When the reaction NH3(g) + Cl* → NH2* + HCl(g) (exchange with a surface group; the molecule's H atom bonds to the surface group's Cl atom, and the rest of the molecule stays on the surface) at a surface Al atom on otherwise clean AlN(10-10) (a neighbouring N bears H, 1.23 nm² cell) is calculated with r2SCAN+rVV10, the TS bond length of the new H-Cl bond is 1.38 Å, the TS bond length of the scissile N-H bond is 1.99 Å and the TS bond length of the scissile Al-Cl bond is 2.64 Å.